Calculated properties

Compound  Symmetry  Case  Method  Remark  Result
TiNb₂Mo₃  Cmmm  +1.5% biaxial strain in (010), no Poisson relaxation  DFT-PBEsol  -  density of electronic states g(E) within roughly 0.2 eV on either side of the Fermi level 1.067 states/eV per atom; strain energy Es 9.066 meV atom⁻¹; mean in-plane normal stress in the tension-positive convention 6.430 GPa
Sc₂ZnSb₄  P4̄m2  -  SCAN  doubtful: it includes the strain energy of another functional's geometry  heat of formation -0.54 eV per atom